Calculated properties

Ag3MnO4 (C2/m); r2SCAN+U; mean Bader atomic volume of silver 17.0 Å3; mean Bader atomic volume of manganese 6.8 Å3; mean Bader atomic volume of oxygen 10.7 Å3
RbAgB2Cl8 (R-3); r2SCAN+rVV10; mean Bader atomic volume of rubidium 26.3 Å3; mean Bader atomic volume of silver 19.7 Å3; mean Bader atomic volume of boron 2.5 Å3; mean Bader atomic volume of chlorine 27.9 Å3
ZnIn6Sn2 (C2/m); r²SCAN; mean Bader atomic volume of zinc 18.5 Å3; mean Bader atomic volume of indium 26.1 Å3; mean Bader atomic volume of tin 27.1 Å3
YAgZn2 (Fm-3m); r²SCAN; mean Bader atomic volume of yttrium 15.4 Å3; mean Bader atomic volume of silver 21.6 Å3; mean Bader atomic volume of zinc 18.1 Å3